Simulation summary

## non-crystalline SiO2 with 4.1 surface OH groups per square nanometer, reaction O-[C4H12NSi]* + AlMe3 → O-AlMe2* + [C4H12NSi]Me (AlMe3 = trimethylaluminium) at a full inhibitor layer of bis(dimethylamino)dimethylsilane (bound by SiMe2(NMe2)2 + H* → SiC4H12N* + C2H7N; 2.1 per nm²), supercell area 1.45 nm², p_gas = 10 Pa
transition-state theory on HSE06-D3(BJ)//r2SCAN+rVV10 results
remark: not checked against measurements; one patch of a glass that a learned potential made; other bonds change too; the slab has a lower form; with estimated vibrations
log10 of the net rate per site in s⁻¹, ignoring competing reactions (150 °C): -11.0
log10 of the net rate per site in s⁻¹, ignoring competing reactions (250 °C): -9.1
log10 of the net rate per site in s⁻¹, ignoring competing reactions (350 °C): -7.9